zinc blende InP (F-43m), antisite P on the In sublattice (P_{In}), spin state with total moment 0 μB for defect charge +2 and 1 μB for defect charge +1 by HISS + one-dimensional multiphonon theory with HSE06 coupling (remark: from an extrapolated curve; near or past the s-wave limit, so it only shows fast capture; depends on where the coupling is taken; such values missed their lab check badly, and real capture can be far faster) -> σn (direct multiphonon, 300 K, q = +2) 3.8e-13 cm²
wurtzite ZnO (P63mc), Os on Zn's site, net spin 2 μB at charge +2 and 3 μB at charge +1, in a metastable form at charge +2 by HISS + one-dimensional multiphonon theory with HSE06 coupling (remark: a lower electronic state was found; the spin is unsure; such values missed their lab check badly, and real capture can be far faster) -> hole-capture cross section of the +1 charge state at 300 K, direct multiphonon process 1.3e-23 cm²
beta-Ga₂O₃ (C2/m), Li-H pair (Li_{Ga}–Hᵢ), 4-fold O-coordinated Ga site, mean distance 1.84 Å, total magnetic moment 1 μB for q = 0 and 0 μB for q = -1 by HSE06 + one-dimensional multiphonon theory (remark: the carrier changes its orbital on the way; the host also self-traps holes; from an extrapolated curve; near or past the s-wave limit, so it only shows fast capture; such values missed their lab check badly, and real capture can be far faster) -> hole-capture cross section of the -1 charge state at 300 K, direct multiphonon process 1.3e-13 cm², hole-capture cross section of the -1 charge state at 150 K, direct multiphonon process 2.7e-13 cm², hole-capture cross section of the -1 charge state at 450 K, direct multiphonon process 8.4e-14 cm², nonradiative hole capture coefficient at 300 K, direct multiphonon emission, for a centre initially in charge state -1 7.9e-07 cm³/s, Ea of the hole-capture cross-section σp(T) around 300 K (initial charge state q = -1) -0.03 eV
rutile (TiO₂), substitutional Os impurity at the Ti site (Os_{Ti}), spin state with total moment 2 μB for defect charge +2 and 3 μB for defect charge +1 by r2SCAN + one-dimensional multiphonon theory with HSE06 coupling (remark: depends on the cell's size; the host also self-traps holes; from an extrapolated curve; depends on where the coupling is taken; such values missed their lab check badly, and real capture can be far faster) -> hole-capture cross section of the +1 charge state at 300 K, direct multiphonon process 2.4e-17 cm²
α-Al₂O₃, N-vacancy pair (N_{O}–V_{O}), overall spin moment 1 μB when the defect charge is +2, 0 μB when it is +1, metastable arrangement when it is +2 by HISS + one-dimensional multiphonon theory with HSE06 coupling (remark: such values missed their lab check badly, and real capture can be far faster) -> hole-capture cross section of the +1 charge state at 300 K, direct multiphonon process 2.5e-18 cm²
ordered Hf₀.₅Zr₀.₅O₂ (Pc), substitutional Ti impurity at the Hf site (Ti_{Hf}), spin state with total moment 0 μB for defect charge 0 and 1 μB for defect charge -1 by HSE06 + one-dimensional multiphonon theory (remark: such values missed their lab check badly, and real capture can be far faster) -> σn (direct multiphonon, 300 K, q = 0) 1.6e-16 cm², σn (direct multiphonon, 150 K, q = 0) 1.3e-16 cm², σn (direct multiphonon, 450 K, q = 0) 2.4e-16 cm², direct multiphonon electron capture coefficient at 300 K for the defect in charge state 0 1.4e-09 cm³/s, thermal activation energy of σn near 300 K, electron capture at q = 0 0.02 eV
cassiterite (SnO₂), substitutional vanadium impurity at the Sn site, spin state with total moment 1 μB for defect charge 0 and 2 μB for defect charge -1 by HISS + one-dimensional multiphonon theory with HSE06 coupling (remark: other routes probably dominate; such values missed their lab check badly, and real capture can be far faster) -> σn (direct multiphonon, 300 K, q = 0) 7.4e-22 cm²
m-ZrO₂, substitutional Tc impurity at the Zr site (Tc_{Zr}), spin state with total moment 1 μB for defect charge -4 and 0 μB for defect charge -5 by r2SCAN + one-dimensional multiphonon theory with HSE06 coupling (remark: one charge is never the lowest (negative U); the repulsion is overstated; such values missed their lab check badly, and real capture can be far faster) -> σn (direct multiphonon, 300 K, q = -4) 9.1e-23 cm²
wurtzite GaN (P63mc), Al on Ga's site next to a vacancy of N, net spin 1 μB at charge +2 and 0 μB at charge +1 by DD-r2SCAN + one-dimensional multiphonon theory with HSE06 coupling (remark: one charge is never the lowest (negative U); the pair isn't bound at some charges; from an extrapolated curve; other routes probably dominate; such values missed their lab check badly, and real capture can be far faster) -> σn (direct multiphonon, 300 K, q = +2) 5.8e-23 cm²
4H-SiC (P63mc), Mg on Si's site next to interstitial C, on the quasi-cubic site of Si, net spin 1 μB at charge +1 and 0 μB at charge 0, in a metastable form at charge 0 by r2SCAN + one-dimensional multiphonon theory with HSE06 coupling (remark: it has rearranged away from the named sites; other routes probably dominate; such values missed their lab check badly, and real capture can be far faster) -> σn (direct multiphonon, 300 K, q = +1) 1.6e-19 cm²
zinc blende GaAs, Te-vacancy pair (Te_{As}–V_{As}), spin state with total moment 1 μB for defect charge +1 and 0 μB for defect charge 0 by HSE06 + one-dimensional multiphonon theory (remark: one charge is never the lowest (negative U); one vibration describes it poorly; from an extrapolated curve; such values missed their lab check badly, and real capture can be far faster) -> hole-capture cross section of the 0 charge state at 300 K, direct multiphonon process 2e-14 cm², hole-capture cross section of the 0 charge state at 150 K, direct multiphonon process 3e-14 cm², hole-capture cross section of the 0 charge state at 450 K, direct multiphonon process 1.5e-14 cm², nonradiative hole capture coefficient at 300 K, direct multiphonon emission, for a centre initially in charge state 0 3.1e-07 cm³/s, Ea of the hole-capture cross-section σp(T) around 300 K (initial charge state q = 0) -0.02 eV
baddeleyite-type HfO₂, Si-W pair (Si_{Hf}–W_{Hf}), overall spin moment 1 μB when the defect charge is +1, 2 μB when it is 0, metastable arrangement when it is +1 by r2SCAN + one-dimensional multiphonon theory with HSE06 coupling (remark: the carrier changes its orbital on the way; other routes probably dominate; such values missed their lab check badly, and real capture can be far faster) -> σn (direct multiphonon, 300 K, q = +1) 7.1e-21 cm²
β-Si₃N₄, vacancy-H pair (V_{N}–Hᵢ), 3-fold Si-coordinated N site, mean distance 1.73 Å, total magnetic moment 0 μB for q = +2 and 1 μB for q = +1 by HSE06 + one-dimensional multiphonon theory (remark: one charge is never the lowest (negative U); other routes probably dominate; depends on where the coupling is taken; such values missed their lab check badly, and real capture can be far faster) -> hole-capture cross section of the +1 charge state at 300 K, direct multiphonon process 2.8e-21 cm², hole-capture cross section of the +1 charge state at 150 K, direct multiphonon process 1.3e-22 cm², hole-capture cross section of the +1 charge state at 450 K, direct multiphonon process 1.4e-20 cm², nonradiative hole capture coefficient at 300 K, direct multiphonon emission, for a centre initially in charge state +1 3.3e-14 cm³/s, Ea of the hole-capture cross-section σp(T) around 300 K (initial charge state q = +1) 0.11 eV
MgO (Fm-3m), Rh on Mg's site, net spin 1 μB at charge +2 and 0 μB at charge +1 by HSE06 + one-dimensional multiphonon theory (remark: other routes probably dominate; such values missed their lab check badly, and real capture can be far faster) -> hole-capture cross section of the +1 charge state at 300 K, direct multiphonon process 2.2e-22 cm², hole-capture cross section of the +1 charge state at 150 K, direct multiphonon process 3e-23 cm², hole-capture cross section of the +1 charge state at 450 K, direct multiphonon process 5.4e-22 cm², nonradiative hole capture coefficient at 300 K, direct multiphonon emission, for a centre initially in charge state +1 1.7e-15 cm³/s, Ea of the hole-capture cross-section σp(T) around 300 K (initial charge state q = +1) 0.06 eV
α-quartz GeO₂ (P3₁21), substitutional N impurity at the O site (N_{O}), spin state with total moment 1 μB for defect charge 0 and 0 μB for defect charge -1 by r2SCAN + one-dimensional multiphonon theory with HSE06 coupling (remark: from an extrapolated curve; other routes probably dominate; such values missed their lab check badly, and real capture can be far faster) -> hole-capture cross section of the -1 charge state at 300 K, direct multiphonon process 3e-19 cm²
A-La₂O₃, substitutional Co impurity at the La site (Co_{La}), spin state with total moment 5 μB for defect charge +3 and 6 μB for defect charge +2 by HSE06 + one-dimensional multiphonon theory (remark: the same atoms are lower as another defect; may be a broken-symmetry spin state; the spin is unsure; the host also self-traps holes; from an extrapolated curve; such values missed their lab check badly, and real capture can be far faster) -> hole-capture cross section of the +2 charge state at 300 K, direct multiphonon process 2.3e-19 cm², hole-capture cross section of the +2 charge state at 150 K, direct multiphonon process 6.8e-21 cm², hole-capture cross section of the +2 charge state at 450 K, direct multiphonon process 1.1e-18 cm², nonradiative hole capture coefficient at 300 K, direct multiphonon emission, for a centre initially in charge state +2 1.8e-12 cm³/s, Ea of the hole-capture cross-section σp(T) around 300 K (initial charge state q = +2) 0.11 eV